DFT results

According to r²SCAN, the (001) surface of Sc2GeSe (space group I41/amd) has a work function φ of 4.12 eV.
At the r²SCAN level, Al₂FeSi (space group P6₃/mmc) shows a ΔE_f of -0.24 eV per atom.
Experimentally, MoB2 (R-3m) has a density of 7.12 g/cm³ (rhomb). Experimentally, MoB2 (phase not stated) has a cohesive energy of 446.1 kcal/mol (derived from the formation enthalpy). According to r²SCAN, β-MoB2 (space group R-3m) has a density of 7.13 g/cm3, an energy relative to competing phases of -50 meV/atom, a cohesive energy of 6.43 eV per atom and a density of states at the Fermi level of 0.31 per eV per atom.
At the r²SCAN level, a (2 1 1)-oriented cubic Laves phase Al₂La surface shows a surface energy σ of 1.17 J/m2.